Within GGA-PBEsol, the Cd_Pb defect in L12 Pt3Pb (space group Pm-3m, cubic) (substituted fraction x = 1/8) (remark: doubtful) is found to have a density of states N(E) averaged over approximately EF ± 0.4 eV of 0.377 states/eV per atom.
Within r²SCAN, the Cl_O defect (site 2 of 6) in CuZnO2 (space group P3m1, trigonal) (substituted fraction x = 1/18) is found to have a density of states N(E) averaged over approximately EF ± 0.4 eV of 0.605 states/eV per atom.
The neutral B_i defect in WN (space group P3m1, trigonal) (biaxially strained by +1% in the (0001) plane, cell of 36 atoms) was studied in SCAN, where its density of states N(E) averaged over approximately EF ± 0.4 eV equals 0.413 states/eV per atom.
Within GGA-PBE, the W_Ti defect in SiTiN2 (space group R-3m, rhombohedral) (substituted fraction x = 1/7) is found to have a density of states N(E) averaged over approximately EF ± 0.4 eV of 0.253 states/eV per atom.